Calculated properties

HSE06 run on Rb₄Cu₂BiSb [#38] finished: theoretical band gap Eg = 1.44 eV
r²SCAN run on ordered Zn₇Ga₀.₅Al₀.₅ [#123] finished: interband ε2 at 3 eV = 14, interband ε2 at 5 eV = 1.6
r²SCAN run on Ni₆Be₅B [#65] finished: real permittivity ε′ at 633 nm = -4.1, imaginary dielectric function ε2(633 nm) = 15
r²SCAN run on Ir₂Al₈Si [#12] (remark: metallic, and in good metals electrons carry most of the heat) finished: Pugh's ratio B/G = 1.66, vl = 6.35 km s⁻¹, transverse sound velocity = 3.67 km s⁻¹, mean sound velocity vm = 4.07 km s⁻¹, Debye temperature = 489 K, κ_min = 1.2 W/mK
r2SCAN shifted to the HSE06 gap run on 2-manganese tetraphosphide finished: theoretical absorption threshold measured from the band-gap energy = 0.25 eV, direct absorption edge (α = 10 μm⁻¹) = 2.48 eV, α_dir(589 nm) = 3.7 per μm, ideal solar cell efficiency η (thickness L = 0.5 μm, direct absorption) = 24.4 %
r2SCAN+rVV10 run on Cs₂VAs₂ [#72] finished: hole mass parallel to the c-axis = 0.088 m_e
r²SCAN run on ordered Sr₀.₅Ca₀.₅ [#51] finished: mean atomic volume = 49.5 Å³ per atom
r²SCAN run on ScTi₂TaC₄ [#139] finished: Fermi-level density of states g(EF) in the presence of SOC = 0.13 per eV per atom, cohesive energy Ec including the spin-orbit interaction = 7.27 eV/atom
r²SCAN run on MnIr₅Ga₄ [#123] finished: Fermi-level density of states = 0.17 per eV per atom
r2SCAN + SOC run on C₃₂H₃₂N₂ [#2] finished: r2SCAN band gap with spin-orbit coupling = 2.57 eV
HSE06 run on MgHg2CdSe4 [I-42m] finished: theoretical band gap Eg = 1.13 eV
r²SCAN run on Sr₂AgGeSi₂ [#69] (remark: metallic, and in good metals electrons carry most of the heat) finished: Pugh's ratio B/G = 1.33, vl = 5.05 km s⁻¹, transverse sound velocity = 3.09 km s⁻¹, mean sound velocity vm = 3.41 km s⁻¹, Debye temperature = 351 K, κ_min = 0.74 W/mK
r²SCAN run on CrNi₂Ru [#59] finished: Bader partial charge averaged over Cr sites = 0.86 e, Bader partial charge averaged over Ni sites = -0.23 e, Bader partial charge averaged over Ru sites = -0.39 e
r²SCAN run on Cu₂Au₈Zn [#12] finished: theoretical band-gap energy (incl. SOC) = 0.00 eV
r²SCAN run on RuGe₂ [#12] finished: shear modulus μ = 99.1 GPa, Young's modulus (Y) = 244 GPa, Poisson's ratio = 0.23, mass per unit volume = 8.50 g cm⁻³, bulk modulus B = 144 GPa, universal anisotropic index = 0.63
r²SCAN run on RhPtP [#216] finished: Rh 4d orbital occupancy per atom = 8.3, band center ε_4d − EF of occupied Rh states = -3.66 eV, Pt 5d orbital occupancy per atom = 8.8, band center ε_5d − EF of occupied Pt states = -4.93 eV, P 3p orbital occupancy per atom = 3.4, band center ε_3p − EF of occupied P states = -6.89 eV
r²SCAN run on Ba₂Sr₃In₄ [#164] finished: volume-normalised absorption cross-section of a small spherical particle in water over 400–700 nm = 31 μm²/μm³, volume-normalised absorption cross-section of a small spherical particle in water over 700–1350 nm = 6.7 μm²/μm³
r²SCAN run on Ba₂Au₁₂Al₇ [#174] finished: enthalpy of formation = -0.50 eV/atom
r2SCAN+rVV10 shifted to the HSE06 gap run on C₁₅H₁₈NOP [#4] finished: refractive index n (λ → ∞) = 1.78, optical dielectric constant = 3.16, refractive index at a wavelength of 589 nm = 1.83, Δn (long-wavelength limit) = 0.102, double refraction for 589 nm light = 0.116, νd = 21
r²SCAN run on Hf₄Cu₂Zn₅ [#10] finished: interband ε2 at 3 eV = 11, interband ε2 at 5 eV = 8.1
r2SCAN+rVV10 run on MgSb₄Se₇ [#12] finished: mean Bader atomic volume of magnesium = 6.2 Å³, mean Bader atomic volume of antimony = 23.3 Å³, mean Bader atomic volume of selenium = 31.9 Å³
r2SCAN+rVV10 run on K3Y3USe8 [R-3m] finished: distance between the nearest uranium and selenium atoms = 2.86 angstrom, distance between the nearest yttrium and selenium atoms = 2.87 angstrom, distance between the nearest potassium and selenium atoms = 3.28 angstrom
r²SCAN run on Pr2Si2O7 [P21/c] finished: Bader partial charge averaged over Pr sites = 2.32 e, Bader partial charge averaged over Si sites = 3.31 e, Bader partial charge averaged over O sites = -1.61 e
r²SCAN run on La₆Rh₂Sn [#12], 119Sn Mössbauer spectrum finished: Sn isomer shift δ (vs. CaSnO₃ or SnO₂) = 1.93 mm/s, nuclear quadrupole splitting of Sn = 0.36 mm/s, principal component of the electric field gradient at the tin site = -4.22 ×10²¹ V/m², η of the EFG at Sn = 0.49